r2SCAN ΔSCF on r2SCAN+rVV10 geometries run on non-crystalline SiO2 carrying 4.1 OH per nm² of surface, C atom (in a molecule with no bond to the surface; bonded to H, 2 C and Ru; one of 10 alike) of intact adsorbed RuCp2, surface coverage 0.69 nm⁻² (remark: not checked against measurements; one small patch, and a learned potential made the glass; the surface is metastable, as it has a lower form) finished: core-level C 1s binding-energy shift (relative to C bonded to H, 2 C and Ru in gaseous RuCp2) = 0.20 eV, initial-state part of the C 1s shift (relative to C bonded to H, 2 C and Ru in gaseous RuCp2) = 0.79 eV, final-state (screening) part of the C 1s shift (relative to C bonded to H, 2 C and Ru in gaseous RuCp2) = -0.59 eV
r2SCAN+rVV10 run on a-InGaZnO4, surface OH number density = 6.9 per nm², etch step *Ga + *OH + HF(g) → *Ga-F + H2O(g) (HF turning OH into H2O, with its F going to Ga), 1.16 nm² surface cell (remark: one patch of a glass that a learned potential made; the surface is metastable, as it has a lower form) finished: Bader charge of the reacting O atom at the transition state = -1.27 e, Bader charge of the reacting Ga atom at the transition state = 1.94 e, Bader charge of the reacting F atom at the transition state = -0.80 e, Bader charge of the reacting H atom at the transition state = 0.69 e